PBEsol gives the band of the C-C stretch of CH2 bonded to C and Si (mixed with the C-C stretch of CH3 bonded to C; one mode per cell) at the reacting site after the step O-H* + Si(nPr)Cl3 → O-Si(nPr)Cl2* + HCl on amorphous SiO2 with 4.1 OH per nm² (1.5 nm² cell) (remark: such values missed their lab check in r2SCAN+rVV10; one small patch, and a learned potential made the glass; the product may have lower forms) a harmonic frequency ω of 891 cm-1.